Simulation summary

Crystal & Case & Theory & Remark & Result \\
\hline
surface reaction cyclo[CCCH$_2$CH$_2$CHCHCH$_2$CH$_2$](ads) → cyclo[CCCH$_2$CH$_2$CHCHCH$_2$CH](ads) + H(ads) on Ru(0001) & - & optB88-vdW//rev-vdW-DF2 & the same calculation in rev-vdW-DF2 missed its lab check & activation barrier from the adsorbed reactant 0.44 eV \\
reaction Rh(acac)(cod)* → Rh(CH3C(O)CHC(CH2)O)(cod)* + H* on Rh(111) precovered with 5.7 NH per nm² & 1.57 nm² cell, acac: acetylacetonate, cod: 1,5-cyclooctadiene & rev-vdW-DF2 & this method missed its lab check on clean surfaces' barriers & activation barrier from the adsorbed reactant 1.31 eV \\
H$_2$(ads) → 2 H(ads) on Mo(110) covered with 1.8 CH$_2$CHCH$_2$ nm⁻² & in-plane cell area 1.12 nm² & optB88-vdW//rev-vdW-DF2 & the same calculation in rev-vdW-DF2 missed its lab check on clean surfaces' barriers & activation barrier from the adsorbed reactant 0.05 eV; reverse activation barrier from the separately adsorbed products 1.15 eV; energy of the transition state relative to the gas-phase reactant -0.28 eV; energy of the transition state less that on the clean surface, both relative to the gas -0.02 eV \\
elementary step CH$_3$C(CH)O* + * → CH$_3$CO* + CH* on Ir(111) & - & rev-vdW-DF2 & this method missed its lab check & activation barrier from the adsorbed reactant 0.61 eV \\
C$_2$H$_2$* dissociation to 2 CH* on the Si termination of NbSi$_2$(10-12) & - & rev-vdW-DF2 & this method missed its lab check & activation barrier from the adsorbed reactant 0.76 eV; energy of the transition state relative to the gas-phase reactant -1.91 eV \\
formation of SiH$_2$CH$_3$* and an adsorbed hydrogen atom from SiH$_3$CH$_3$* on silicon-terminated C49-type TiSi$_2$(021) (Miller indices for a < c < b) & - & optB88-vdW//rev-vdW-DF2 & the same calculation in rev-vdW-DF2 missed its lab check; DFT didn't follow the whole path & activation barrier from the adsorbed reactant 0.17 eV; energy of the transition state relative to the gas-phase reactant -0.18 eV \\
I loss from SiIN(C(CH$_3$)(NCH$_3$))(CH$_3$)* to give SiN(C(CH$_3$)(NCH$_3$))(CH$_3$)* + I* on the Ni/Si-terminated (111) facet of NiSi & - & rev-vdW-DF2 & this method missed its lab check; the surface itself rearranges & activation barrier from the adsorbed reactant 0.21 eV \\